Simulation summary

Crystal & System & Theory & Remark & 2D stress along the metal-oxygen chain axis (positive if tensile) [N/m] & 2D stress along the halogen-bridged axis (positive if tensile) [N/m] \\
\hline
monolayer NbOBr$_{2}$ in the NbOI$_{2}$ structure & biaxial strain ε = +2%, relaxation started from a polar configuration & DFT-LDA & not checked against measurements & 2.32 & 1.42 \\